1. orthorhombic HfNb5 (Cmmm): r2SCAN, with independent particles optical constant k of the film at 193 nm 2.73, film n at 193 nm 0.94